Computed values

1. monoclinic WCrO₃F₂ (P2₁/m): r²SCAN magnetic moment 0.57 μB/atom